First-principles data

crystal  case  functional  result
indium monoarsenide  -  DFT (PBEsol)  As–In distance to the 4 nearest In neighbors 2.65 Å
cubic indium sesquioxide  point defect As_O, relaxed off-site As configuration, +1 charge state  hybrid DFT (HSE06)  As–In distance (4th nearest In among the neighbors of As and of its original site) 3.24 Å; As–In bond-stretching force constant (4th closest In atom among the neighbours of As and of its original site) 0.8 eV/Å²